Calculated properties

According to mTASK, Sc<sub>2</sub>In<sub>2</sub>GaN<sub>5</sub> [R3m] (remark: doubtful) has an orientationally averaged effective hole mass (harmonic average) of 0.454 m_0.

At the DFT-r2SCAN level, Na3LiH4Se4 [P1] (remark: doubtful) shows an orientationally averaged effective hole mass (harmonic average) of 1.181 m_0.

At the DFT-r2SCAN level, FrLiHgS2 [I-4m2] shows an orientationally averaged effective hole mass (harmonic average) of 0.610 m_0.

At the DFT-r2SCAN level, PbSn<sub>4</sub>O<sub>9</sub> [C2] shows an orientationally averaged effective hole mass (harmonic average) of 2.059 m_0.

According to DFT-r2SCAN, Na<sub>2</sub>TlBiI<sub>6</sub> [R3] has an orientationally averaged effective hole mass (harmonic average) of 0.638 m_0.

According to DFT-PBEsol, CuAg<sub>2</sub>C<sub>3</sub>N<sub>3</sub>S<sub>3</sub> [Cm] has an orientationally averaged effective hole mass (harmonic average) of 0.690 m_0, an arithmetic mean of the Voigt and Reuss shear moduli of 9.62 GPa, an E<sub>Hill</sub> of 26.70 GPa, a maximum zone-centre vibrational frequency of the computational cell of 2165 cm^-1, a mixing energy relative to CuCNS and AgCNS in the R3m structure of 3.326 meV per atom and a VRH Poisson's ratio of 0.387.

According to LDA (VWN), Ti<sub>3</sub>Pt<sub>3</sub>Ge<sub>2</sub>Pb [I-4m2] has an orientationally averaged effective hole mass (harmonic average) of 0.627 m_0.

At the DFT-r2SCAN level, ZnInGaS<sub>4</sub> [I-4] shows an orientationally averaged effective hole mass (harmonic average) of 0.503 m_0.

According to DFT-r2SCAN, K<sub>2</sub>Mg<sub>3</sub>SnP<sub>4</sub> [C222] (remark: doubtful) has an orientationally averaged effective hole mass (harmonic average) of 0.713 m_0.

According to DFT-PBEsol, RbInGeBr<sub>6</sub> [P312] (remark: doubtful) has an orientationally averaged effective hole mass (harmonic average) of 6.273 m_0.

At the DFT-r2SCAN level, Na<sub>2</sub>SrOsO<sub>6</sub> [Fm-3m] (remark: doubtful) shows an orientationally averaged effective hole mass (harmonic average) of 2.861 m_0.

According to rVV10, Cd<sub>2</sub>Zn<sub>3</sub>Te<sub>5</sub> [I-4m2] has an orientationally averaged effective hole mass (harmonic average) of 0.118 m_0.

At the mBEEF level, Li<sub>5</sub>InO<sub>4</sub> [P2/m] (remark: doubtful) shows an orientationally averaged effective hole mass (harmonic average) of 1.883 m_0.

According to mTASK, SrAl<sub>2</sub>Se<sub>4</sub> [P4/nbm] has an orientationally averaged effective hole mass (harmonic average) of 0.791 m_0.

At the DFT-PBEsol level, NaLi<sub>2</sub>ScP<sub>2</sub> [P-3m1] (remark: doubtful: the gap is so narrow that the bands may be inverted) shows an orientationally averaged effective hole mass (harmonic average) of 0.315 m_0.

According to DFT-PBEsol, BaCaBO<sub>3</sub>F [P-6] has an orientationally averaged effective hole mass (harmonic average) of 1.676 m_0, an arithmetic mean of the Voigt and Reuss shear moduli of 31.34 GPa, an E<sub>Hill</sub> of 82.87 GPa, a C11 of 109.0 GPa and a C12 of 60.08 GPa.